| Crystal | Symmetry | Case | Method | Remark | Result |
|---|---|---|---|---|---|
| SnPb2SeTe2 | P3m1, no. 156 | - | DFT-HSE06 | - | calculated minimum direct band gap 0.695 eV |
| ZrTaC2 | Pmm2, no. 25 | biaxially strained by -0.75% in the (001) plane | DFT-PBEsol | - | volume 12 Å³/atom |
| ordered In0.5Ga1.5NAs | Pm, no. 6 | - | DFT-PBE | - | minimum distance from As to its nearest neighbors 2.388 Å; longest As–X distance (X = first-shell neighbor) 2.665 Å |
| Ni2InSn | Fm-3m, no. 225 | - | DFT-PBE | without LO-TO splitting | highest-frequency Γ mode without LO–TO splitting 152 cm-1 |
| Co2NiGe2Si | P3m1 | - | DFT-r2SCAN | - | DOS within ~0.2 eV of EF 0.508 states/eV per atom |
| GaAlAsSb | P3m1 | +2% biaxial strain in the (0001) plane | HSE06@PBE | - | calculated bandgap 0.7 eV |
| ordered Ba0.5Ca0.5SnO3 | P4/mmm, no. 123 | - | DFT (LDA) | - | volume 13 Å³/atom |
| ZrSi5C3Ge3 | Pm, no. 6 | at p = 8 GPa | DFT-PBE | - | DOS within ~0.4 eV of EF 0.283 states/eV per atom |